At the PET-MAD-S 1.6 (machine-learned potential) level, C1 Mg1 Ti3 (Pm-3m, #221) shows a G_Hill of 90.65 GPa, a Hill-averaged Young's modulus of 228.3 GPa, a c11 of 287.2 GPa, a c12 of 93.29 GPa, a c44 of 86.68 GPa and a ν_H of 0.259.
At the PET-OMAD-S (machine-learned potential) level, Cs2CoS2F (P-3m1) shows a G_Hill of 29.40 GPa, a Hill-averaged Young's modulus of 75.11 GPa, a c11 of 102.4 GPa, a c12 of 35.96 GPa, a c13 of 31.64 GPa and a c33 of 103.0 GPa.
According to GGA-PBEsol, Ba1 La3 Zn2 (P4mm, #99) has a G_Hill of 18.92 GPa, a Hill-averaged Young's modulus of 46.27 GPa, a c11 of 53.39 GPa, a c12 of 20.59 GPa, a c13 of 15.67 GPa and a c33 of 42.20 GPa.
According to PET-OMAD-S (machine-learned potential), Al1 V1 Zn2 (P4/mmm, #123) has a G_Hill of 79.06 GPa, a Hill-averaged Young's modulus of 197.2 GPa, a c11 of 219.7 GPa, a c12 of 80.80 GPa, a c13 of 86.36 GPa and a c33 of 222.9 GPa.
According to PET-OMat-S (machine-learned potential), Ca2 Co1 O3 (P-3m1, #164) has a G_Hill of 60.42 GPa, a Hill-averaged Young's modulus of 155.1 GPa, a c11 of 201.8 GPa, a c12 of 97.15 GPa, a c13 of 66.30 GPa and a c33 of 211.6 GPa.
According to PET-MAD-S 1.6 (machine-learned potential), Cd3HgS2Se2 (R3m) has a G_Hill of 14.12 GPa, a Hill-averaged Young's modulus of 38.81 GPa, a c11 of 76.37 GPa, a c12 of 42.02 GPa, a c13 of 37.39 GPa and a c33 of 79.19 GPa.
According to PET-OMAD-S (machine-learned potential), strontium nitride bromide (R-3m, #166) has a G_Hill of 29.02 GPa, a Hill-averaged Young's modulus of 72.46 GPa, a ν_H of 0.248, an isotropic aggregate V_P of 4.292 km/s, a transverse acoustic velocity v_T in polycrystalline form of 2.483 km/s and a θ_D from the mean sound velocity of 285.5 K.
At the MACE-MPA-0 (machine-learned potential) level, Ga6 Mg1 Zr1 (P4/mmm, #123) shows a G_Hill of 23.05 GPa, a Hill-averaged Young's modulus of 62.67 GPa, a c11 of 109.9 GPa, a c12 of 54.35 GPa, a c13 of 58.74 GPa and a c33 of 104.2 GPa.
At the PET-MAD-S 1.6 (machine-learned potential) level, Ge1 Si7 Ta1 W3 (P4mm, #99) shows a G_Hill of 160.9 GPa, a Hill-averaged Young's modulus of 375.8 GPa, a c11 of 333.9 GPa, a c12 of 118.1 GPa, a c13 of 86.69 GPa and a c33 of 453.4 GPa.
At the SevenNet-l3i5+D3(BJ) (machine-learned potential) level, AlInO2Cl2 (Pmm2) shows a G_Hill of 23.47 GPa, a Hill-averaged Young's modulus of 57.28 GPa and a ν_H of 0.220.
At the GGA-PBEsol level, As4 In7 P2 Sb1 (R3m, #160) shows a G_Hill of 25.70 GPa, a Hill-averaged Young's modulus of 66.84 GPa, a c11 of 94.57 GPa, a c12 of 39.41 GPa, a c13 of 32.54 GPa and a c33 of 103.4 GPa.
According to PBEsol+D3(BJ), Cd1 Mg3 S1 Te3 (R3m, #160) has a G_Hill of 11.33 GPa, a Hill-averaged Young's modulus of 31.24 GPa, a c11 of 65.52 GPa, a c12 of 39.50 GPa and a c13 of 31.32 GPa.
At the GGA-PBEsol level, Fe1 Rh2 Ti3 (P4/mmm, #123) shows a G_Hill of 66.47 GPa, a Hill-averaged Young's modulus of 180.3 GPa, a c11 of 336.2 GPa, a c12 of 120.5 GPa, a c13 of 174.8 GPa and a c33 of 269.3 GPa.
According to GGA-PBEsol, Cu2 Mn1 Se4 Si1 (I-42m, #121) has a G_Hill of 23.51 GPa, a Hill-averaged Young's modulus of 63.59 GPa, a c11 of 92.38 GPa, a c12 of 67.07 GPa, a c13 of 59.66 GPa and a c33 of 89.86 GPa.
According to Stillinger-Weber (force field), Hg3 S3 Te1 Zn1 (Pmn21, #31) has a G_Hill of 23.70 GPa, a Hill-averaged Young's modulus of 63.48 GPa, a ν_H of 0.339, an isotropic aggregate V_P of 3.679 km/s, a transverse acoustic velocity v_T in polycrystalline form of 1.814 km/s and a θ_D from the mean sound velocity of 205.5 K.
At the PET-OMat-S (machine-learned potential) level, Cu4 Nb1 Zn1 (F-43m, #216) shows a G_Hill of 46.98 GPa, a Hill-averaged Young's modulus of 126.6 GPa, a c11 of 175.8 GPa, a c12 of 119.1 GPa, a c44 of 65.88 GPa and a ν_H of 0.347.